Computed values

At the r²SCAN+rVV10 level, SrPTe3 (P21/c) shows a shear modulus G of 13.2 GPa, a Young's modulus of 34.5 GPa, a negative ratio of transverse to axial strain of 0.31, a ρ of 5.08 g/cm^3, a B of 29.5 GPa and a universal anisotropy index (5G_V/GR + KV/KR − 6) of 0.56. According to r2SCAN, AgMnSeF2 (P4/mmm) has a shear modulus G of 34.0 GPa, a Young's modulus of 88.2 GPa, a negative ratio of transverse to axial strain of 0.30, a ρ of 5.65 g/cm^3, a B of 59.9 GPa and a universal anisotropy index (5G_V/GR + KV/KR − 6) of 2.3. According to r2SCAN, SrHg2 (Imma) has a shear modulus G of 13.6 GPa, a Young's modulus of 35.6 GPa, a negative ratio of transverse to axial strain of 0.31, a ρ of 9.48 g/cm^3, a B of 28.2 GPa and a universal anisotropy index (5G_V/GR + KV/KR − 6) of 0.69. According to r2SCAN, NbCoB3 (Cmcm) has a shear modulus G of 210 GPa, a Young's modulus of 512 GPa, a negative ratio of transverse to axial strain of 0.22, a ρ of 7.07 g/cm^3, a B of 301 GPa and a universal anisotropy index (5G_V/GR + KV/KR − 6) of 0.05.